{"formula": "GaAlSbAs", "sg": "I212121", "xc": "SCAN", "remark": "doubtful: it includes the strain energy of another functional's geometry", "E_mix (ref. GaAlSb2 and GaAlAs2, both P-4m2) [meV per atom]": 17.35}